Within PBEsol on HSE06 geometries, the model's 18 O atoms bonded to three In in the amorphous In2O3 in a stack of a-HfO2 on a-In2O3 (remark: atoms' shifts narrowly missed their lab check; one small model of the interface) is found to have a ⟨ΔE_B⟩ of O 1s (initial state, zero at the mean line inside the amorphous In2O3) of -0.30 eV, a minimum O 1s binding energy shift without final-state screening, measured from the average line inside the amorphous In2O3 of -0.84 eV and a highest initial-state O 1s CLS from the average line in the interior of the amorphous In2O3 of 0.07 eV.

The 13 O atoms (those within 4 Å of the defect) at an O vacancy (charge 0; the missing O was bonded to 2 Ga and 1 Zn; nearest metals Ga at 2.3 Å, Zn at 2.7 Å, Ga at 3.1 Å, Ga at 3.2 Å and Zn at 3.5 Å) in amorphous InGaZnO4 was studied in r2SCAN meta-GGA (remark: not checked against measurements; a learned potential made the glass; includes a lasting rearrangement of the glass), where its average defect-induced change in the initial-state O 1s binding energy of the same atoms equals 0.03 eV.

Within r2SCAN meta-GGA, the 13 O atoms (those within 4 Å of the defect) at an O vacancy holding one H (charge +1; as H on metal; the missing O was bonded to 4 In; nearest metals In at 2.0 Å, In at 2.3 Å, In at 2.5 Å, In at 2.7 Å and In at 3.6 Å) in amorphous In-Ga-Zn oxide (In:Ga:Zn = 2:1:1) (remark: not checked against measurements; a learned potential made the glass; without the cell's charged background, about 0.2 eV higher per unit of positive charge) is found to have an average defect-induced change in the initial-state O 1s binding energy of the same atoms of 0.17 eV.

The model's 4 O atoms bonded to two Zr in the amorphous ZrO2 in a stack of a-ZrO2 between two TiN(001) contacts was studied in PBEsol on r2SCAN geometries (remark: atoms' shifts narrowly missed their lab check; one small model of the interface; the stack has a lower, rebuilt form; the shift's zero is unsure by a few tenths of an eV), where its mean oxygen 1s core-level binding-energy shift (initial state) from the average over the amorphous ZrO2 region 3 to 5.5 Å from the metal equals -0.50 eV, its lower end of the range of initial-state O 1s XPS shifts relative to the mean line 3 to 5.5 Å away from the metal in amorphous ZrO2 equals -0.79 eV and its highest O 1s binding energy shift in the initial-state approximation, relative to the average binding energy in amorphous ZrO2 at 3–5.5 Å from the metal equals -0.18 eV.

Within r2SCAN meta-GGA, the 108 O atoms in indium gallium oxide (amorphous, 1 In per 1 Ga) (defect-free, melt-quenched sample 4) (remark: not checked against measurements; a learned potential made the glass) is found to have a site-averaged O 1s binding energy shift ΔE_B without final-state effects for the 42 atoms with a first coordination shell of 1 In and 2 Ga, relative to the overall O average of 0.07 eV.

Within r2SCAN meta-GGA, the 11 O atoms (those within 4 Å of the defect) at an O vacancy (charge +2; the missing O was bonded to 3 In; nearest metals In at 1.9 Å, In at 2.2 Å, In at 2.6 Å, In at 3.5 Å and In at 3.7 Å) in amorphous multicomponent oxide with In, Ga and Zn cations in a mole ratio of 10:1:1 (remark: not checked against measurements; a learned potential made the glass; the structure isn't a minimum in HSE06; includes a lasting rearrangement of the glass; without the cell's charged background, about 0.2 eV higher per unit of positive charge) is found to have an average defect-induced change in the initial-state O 1s binding energy of the same atoms of 0.14 eV.

The 11 O atoms (those within 4 Å of the defect) at interstitial H (charge -1; as H on metal; nearest metals Zn at 1.6 Å, In at 1.9 Å, Zn at 2.7 Å, Zn at 2.8 Å and Zn at 2.8 Å) in indium zinc oxide (amorphous, 1 In per 2 Zn) was studied in r2SCAN meta-GGA (remark: not checked against measurements; a learned potential made the glass; the structure isn't a minimum in HSE06; usually not the lowest form at this charge; without the cell's charged background, about 0.2 eV higher per unit of positive charge), where its average defect-induced change in the initial-state O 1s binding energy of the same atoms equals 0.02 eV.

The 13 O atoms (those within 4 Å of the defect) at an O vacancy holding one H (charge +1; as H on metal; the missing O was bonded to 1 Ga and 3 Zn; nearest metals Zn at 1.7 Å, Zn at 1.9 Å, Zn at 2.1 Å, Ga at 2.7 Å and In at 3.5 Å) in amorphous In-Ga-Zn oxide (In:Ga:Zn = 1:2:1) was studied in r2SCAN meta-GGA (remark: not checked against measurements; a learned potential made the glass; without the cell's charged background, about 0.2 eV higher per unit of positive charge), where its average defect-induced change in the initial-state O 1s binding energy of the same atoms equals 0.20 eV.

The 10 O atoms (those within 4 Å of the defect) at an O vacancy (charge 0; the missing O was bonded to 4 Zn; nearest metals Zn at 1.4 Å, Zn at 1.9 Å, Zn at 1.9 Å, Ga at 3.3 Å and Zn at 3.5 Å) in gallium zinc oxide (amorphous, 1 Ga per 5 Zn) was studied in r2SCAN meta-GGA (remark: not checked against measurements; a learned potential made the glass), where its average defect-induced change in the initial-state O 1s binding energy of the same atoms equals -0.17 eV.

The 11 O atoms (those within 4 Å of the defect) at an O vacancy (charge 0; the missing O was bonded to 2 In and 1 Zn; nearest metals Zn at 1.7 Å, In at 1.7 Å, In at 2.1 Å, In at 3.2 Å and In at 3.4 Å) in amorphous In-Zn oxide (In:Zn = 1:1) was studied in r2SCAN meta-GGA (remark: not checked against measurements; a learned potential made the glass), where its average defect-induced change in the initial-state O 1s binding energy of the same atoms equals 0.10 eV.

The 12 non-hydroxyl O atoms (those within 4 Å of the defect) at interstitial H (charge -1; as a hydroxyl; nearest metals Ga at 2.4 Å, Zn at 2.5 Å, Ga at 2.8 Å, Ga at 2.9 Å and In at 3.0 Å) in amorphous multicomponent oxide with In, Ga and Zn cations in a mole ratio of 4:2:3 was studied in r2SCAN meta-GGA (remark: not checked against measurements; a learned potential made the glass; it may ionize in a larger cell; metals trap two of the electrons, and in HSE06 such forms are almost never as stable as charge +1; includes a lasting rearrangement of the glass; without the cell's charged background, about 0.2 eV higher per unit of positive charge), where its average defect-induced change in the initial-state O 1s binding energy of the same atoms equals -0.07 eV.

Within PBEsol on r2SCAN geometries, the model's 7 O atoms bonded to two Hf and one Ru in the amorphous HfO2 in a stack of amorphous HfO2 between Ru(0001) electrodes (remark: atoms' shifts narrowly missed their lab check; one small model of the interface; the stack has a lower, rebuilt form; the shift's zero is unsure by a few tenths of an eV) is found to have a mean oxygen 1s core-level binding-energy shift (initial state) from the average over the amorphous HfO2 region 3 to 5.5 Å from the metal of 0.43 eV, a lower end of the range of initial-state O 1s XPS shifts relative to the mean line 3 to 5.5 Å away from the metal in amorphous HfO2 of 0.25 eV and a highest O 1s binding energy shift in the initial-state approximation, relative to the average binding energy in amorphous HfO2 at 3–5.5 Å from the metal of 0.98 eV.

The 15 non-hydroxyl O atoms (those within 4 Å of the defect) at interstitial H (charge +1; as a hydroxyl; nearest metals In at 2.6 Å, In at 2.7 Å, In at 2.8 Å, Ga at 2.9 Å and In at 3.5 Å) in indium gallium oxide (amorphous, 3 In per 1 Ga) was studied in r2SCAN meta-GGA (remark: not checked against measurements; a learned potential made the glass; without the cell's charged background, about 0.2 eV higher per unit of positive charge), where its average defect-induced change in the initial-state O 1s binding energy of the same atoms equals 0.14 eV.

The 96 O atoms in amorphous multicomponent oxide with In, Ga and Zn cations in a mole ratio of 1:3:2 (defect-free, melt-quenched sample 7) was studied in r2SCAN meta-GGA (remark: not checked against measurements; a learned potential made the glass), where its mean initial-state O 1s BE of the 12 atoms with a first shell of 1 In, 1 Ga and 1 Zn minus that of all O atoms equals -0.33 eV and its mean initial-state O 1s BE of the 8 atoms with a first shell of 1 In, 1 Ga and 2 Zn minus that of all O atoms equals 0.26 eV.

Within r2SCAN meta-GGA, the 12 non-hydroxyl O atoms (those within 4 Å of the defect) at interstitial H (charge +1; as a hydroxyl; nearest metals In at 2.5 Å, Zn at 2.6 Å, In at 2.8 Å, In at 2.8 Å and Zn at 2.8 Å) in amorphous In-Ga-Zn oxide (In:Ga:Zn = 3:1:1) (remark: not checked against measurements; a learned potential made the glass; includes a lasting rearrangement of the glass; without the cell's charged background, about 0.2 eV higher per unit of positive charge) is found to have an average defect-induced change in the initial-state O 1s binding energy of the same atoms of 0.04 eV.

Within r2SCAN meta-GGA, the 11 non-hydroxyl O atoms (those within 4 Å of the defect) at interstitial H (charge +1; as a hydroxyl; nearest metals Zn at 2.2 Å, Zn at 2.3 Å, In at 2.7 Å, In at 2.8 Å and Zn at 2.9 Å) in amorphous In-Zn oxide (In:Zn = 1:3) (remark: not checked against measurements; a learned potential made the glass; without the cell's charged background, about 0.2 eV higher per unit of positive charge) is found to have an average defect-induced change in the initial-state O 1s binding energy of the same atoms of 0.10 eV.

The 98 O atoms in amorphous In-Ga-Zn oxide (In:Ga:Zn = 2:2:1) (defect-free, quenched sample 6) was studied in r2SCAN meta-GGA (remark: not checked against measurements; a learned potential made the glass), where its site-averaged O 1s binding energy shift ΔE_B without final-state effects for the 5 atoms with a first coordination shell of 2 Ga and 1 Zn, relative to the overall O average equals 0.02 eV, its site-averaged O 1s binding energy shift ΔE_B without final-state effects for the 21 atoms with a first coordination shell of 2 In and 1 Ga, relative to the overall O average equals -0.11 eV, its site-averaged O 1s binding energy shift ΔE_B without final-state effects for the 4 atoms with a first coordination shell of 2 In and 2 Ga, relative to the overall O average equals 0.27 eV, its mean initial-state O 1s BE of the 6 atoms with a first shell of 2 In, 1 Ga and 1 Zn minus that of all O atoms equals 0.03 eV, its site-averaged O 1s binding energy shift ΔE_B without final-state effects for the 4 atoms with a first coordination shell of 2 In and 1 Zn, relative to the overall O average equals -0.47 eV and its site-averaged O 1s binding energy shift ΔE_B without final-state effects for the 3 atoms with a first coordination shell of 3 In and 1 Ga, relative to the overall O average equals 0.17 eV.

The 13 non-hydroxyl O atoms (those within 4 Å of the defect) at interstitial H (charge +1; as a hydroxyl; nearest metals Ga at 2.4 Å, Ga at 2.4 Å, Ga at 2.7 Å, Ga at 2.7 Å and Ga at 2.7 Å) in amorphous Ga2O3 was studied in r2SCAN meta-GGA (remark: not checked against measurements; a learned potential made the glass; without the cell's charged background, about 0.2 eV higher per unit of positive charge), where its average defect-induced change in the initial-state O 1s binding energy of the same atoms equals 0.19 eV.

Within PBEsol on HSE06 geometries, the model's 4 O atoms bonded to two Al and one Zr in the amorphous Al2O3 in a stack of o-Hf0.5Zr0.5O2(100)/a-Al2O3 heterostructure (remark: atoms' shifts narrowly missed their lab check; one small model of the interface; the alloy is an ordered stand-in; includes this model's interface dipole) is found to have a mean initial-state O 1s binding-energy shift (relative to the mean line inside the orthorhombic Hf0.5Zr0.5O2) of -0.55 eV, a lowest initial-state O 1s binding-energy shift (relative to the mean line inside the orthorhombic Hf0.5Zr0.5O2) of -0.89 eV and a highest initial-state O 1s binding-energy shift (relative to the mean line inside the orthorhombic Hf0.5Zr0.5O2) of -0.16 eV.

Within r2SCAN meta-GGA, the 10 O atoms (those within 4 Å of the defect) at an O vacancy (charge +2; the missing O was bonded to 2 In, 1 Ga and 1 Zn; nearest metals In at 2.2 Å, Ga at 2.3 Å, In at 2.3 Å, Zn at 2.9 Å and Zn at 3.4 Å) in amorphous multicomponent oxide with In, Ga and Zn cations in a mole ratio of 2:1:3 (remark: not checked against measurements; a learned potential made the glass; includes a lasting rearrangement of the glass; without the cell's charged background, about 0.2 eV higher per unit of positive charge) is found to have an average defect-induced change in the initial-state O 1s binding energy of the same atoms of 0.11 eV.

The model's 29 O atoms bonded to one Hf and one Si in the amorphous HfSiO4 in a stack of HfSiO4 on Si(001) was studied in PBEsol on HSE06 geometries (remark: atoms' shifts narrowly missed their lab check; one small model of the interface), where its ⟨ΔE_B⟩ of O 1s (initial state, zero at the mean line inside the amorphous HfSiO4) equals -0.26 eV, its minimum O 1s binding energy shift without final-state screening, measured from the average line inside the amorphous HfSiO4 equals -0.83 eV and its highest initial-state O 1s CLS from the average line in the interior of the amorphous HfSiO4 equals 0.35 eV.

The 15 O atoms (those within 4 Å of the defect) at an O vacancy holding two H (charge 0; as two H on metals; the missing O was bonded to 2 In and 2 Zn; nearest metals Zn at 1.8 Å, In at 2.2 Å, In at 2.4 Å, Zn at 3.0 Å and Ga at 3.4 Å) in amorphous In-Ga-Zn oxide (In:Ga:Zn = 1:1:2) was studied in r2SCAN meta-GGA (remark: not checked against measurements; a learned potential made the glass), where its average defect-induced change in the initial-state O 1s binding energy of the same atoms equals 0.02 eV.

Within PBEsol on HSE06+D3(BJ) geometries, the model's 8 O atoms bonded to one H and one Si in the amorphous SiO2 in a stack of a-SiO2 on monolayer MoS2 (remark: atoms' shifts narrowly missed their lab check; one small model of the interface) is found to have a ⟨ΔE_B⟩ of O 1s (initial state, zero at the mean line inside the amorphous SiO2) of -0.12 eV, a minimum O 1s binding energy shift without final-state screening, measured from the average line inside the amorphous SiO2 of -0.40 eV and a highest initial-state O 1s CLS from the average line in the interior of the amorphous SiO2 of 0.46 eV.

The 102 O atoms in amorphous In-Ga-Zn oxide (In:Ga:Zn = 4:1:1) (defect-free, quenched sample 4) was studied in r2SCAN meta-GGA (remark: not checked against measurements; a learned potential made the glass), where its site-averaged O 1s binding energy shift ΔE_B without final-state effects for the 18 atoms with a first coordination shell of 3 In and 1 Zn, relative to the overall O average equals -0.02 eV, its mean initial-state 1s binding energy of the 16 O atoms bound to 4 In minus that of all O atoms equals 0.08 eV, its mean initial-state O 1s BE of the 3 atoms with a first shell of 1 In, 2 Ga and 1 Zn minus that of all O atoms equals 0.42 eV and its mean initial-state O 1s BE of the 3 atoms with a first shell of 1 In, 1 Ga and 2 Zn minus that of all O atoms equals -0.17 eV.

The model's 6 O atoms bonded to two Ta and one Hf in the amorphous HfO2 in a stack of sandwich of non-crystalline HfO2 between TaN(001) slabs (oxygen content raised by 4.8 atoms per nm²) was studied in PBEsol on r2SCAN geometries (remark: atoms' shifts narrowly missed their lab check; one small model of the interface; the stack has a lower, rebuilt form; the shift's zero is unsure by a few tenths of an eV), where its mean oxygen 1s core-level binding-energy shift (initial state) from the average over the amorphous HfO2 region 3 to 5.5 Å from the metal equals 0.15 eV, its lower end of the range of initial-state O 1s XPS shifts relative to the mean line 3 to 5.5 Å away from the metal in amorphous HfO2 equals -0.05 eV and its highest O 1s binding energy shift in the initial-state approximation, relative to the average binding energy in amorphous HfO2 at 3–5.5 Å from the metal equals 0.28 eV.

The 11 O atoms (those within 4 Å of the defect) at an O vacancy holding one H (charge +1; as H on metal; the missing O was bonded to 1 Ga and 3 Zn; nearest metals Ga at 1.8 Å, Zn at 1.9 Å, Zn at 2.4 Å, Zn at 3.0 Å and Zn at 3.2 Å) in gallium zinc oxide (amorphous, 1 Ga per 2 Zn) was studied in r2SCAN meta-GGA (remark: not checked against measurements; a learned potential made the glass; without the cell's charged background, about 0.2 eV higher per unit of positive charge), where its average defect-induced change in the initial-state O 1s binding energy of the same atoms equals 0.01 eV.

The 12 O atoms (those within 4 Å of the defect) at an O vacancy (charge 0; the missing O was bonded to 2 In and 2 Ga; nearest metals Ga at 1.8 Å, In at 1.8 Å, Ga at 2.2 Å, In at 2.8 Å and Ga at 3.5 Å) in indium gallium oxide (amorphous, 1 In per 2 Ga) was studied in r2SCAN meta-GGA (remark: not checked against measurements; a learned potential made the glass; includes a lasting rearrangement of the glass), where its average defect-induced change in the initial-state O 1s binding energy of the same atoms equals -0.01 eV.

Within r2SCAN meta-GGA, the 10 non-hydroxyl O atoms (those within 4 Å of the defect) at interstitial H (charge -1; as a hydroxyl; nearest metals Zn at 2.4 Å, Zn at 2.4 Å, Zn at 2.6 Å, Zn at 2.8 Å and Zn at 2.9 Å) in indium zinc oxide (amorphous, 1 In per 5 Zn) (remark: not checked against measurements; a learned potential made the glass; it may ionize in a larger cell; metals trap two of the electrons, and in HSE06 such forms are almost never as stable as charge +1; includes a lasting rearrangement of the glass; without the cell's charged background, about 0.2 eV higher per unit of positive charge) is found to have an average defect-induced change in the initial-state O 1s binding energy of the same atoms of -0.04 eV.

Within PBEsol on HSE06 geometries, the model's 2 O atoms bonded to two Si and one Zr in the amorphous SiO2 in a stack of m-phase ZrO2(001) on an amorphous SiO2 layer (remark: atoms' shifts narrowly missed their lab check; one small model of the interface; includes this model's interface dipole) is found to have a mean initial-state O 1s binding-energy shift (relative to the mean line inside the monoclinic ZrO2) of 1.03 eV, a lowest initial-state O 1s binding-energy shift (relative to the mean line inside the monoclinic ZrO2) of 0.97 eV and a highest initial-state O 1s binding-energy shift (relative to the mean line inside the monoclinic ZrO2) of 1.10 eV.

Within r2SCAN meta-GGA, the 11 O atoms (those within 4 Å of the defect) at interstitial H (charge -1; as H on metal; nearest metals In at 2.1 Å, In at 2.2 Å, In at 2.2 Å, In at 2.9 Å and Zn at 2.9 Å) in amorphous multicomponent oxide with In, Ga and Zn cations in a mole ratio of 5:1:6 (remark: not checked against measurements; a learned potential made the glass; usually not the lowest form at this charge; without the cell's charged background, about 0.2 eV higher per unit of positive charge) is found to have an average defect-induced change in the initial-state O 1s binding energy of the same atoms of -0.08 eV.

The 12 O atoms (those within 4 Å of the defect) at interstitial H (charge -1; as H on metal; nearest metals Zn at 1.7 Å, Zn at 1.7 Å, In at 2.7 Å, In at 3.2 Å and Zn at 3.4 Å) in amorphous In-Ga-Zn oxide (In:Ga:Zn = 2:1:2) was studied in r2SCAN meta-GGA (remark: not checked against measurements; a learned potential made the glass; usually not the lowest form at this charge; without the cell's charged background, about 0.2 eV higher per unit of positive charge), where its average defect-induced change in the initial-state O 1s binding energy of the same atoms equals -0.21 eV.

The 10 non-hydroxyl O atoms (those within 4 Å of the defect) at interstitial H (charge +1; as a hydroxyl; nearest metals Zn at 2.2 Å, Ga at 2.5 Å, In at 2.6 Å, In at 2.9 Å and In at 2.9 Å) in amorphous multicomponent oxide with In, Ga and Zn cations in a mole ratio of 3:1:2 was studied in r2SCAN meta-GGA (remark: not checked against measurements; a learned potential made the glass; without the cell's charged background, about 0.2 eV higher per unit of positive charge), where its average defect-induced change in the initial-state O 1s binding energy of the same atoms equals 0.09 eV.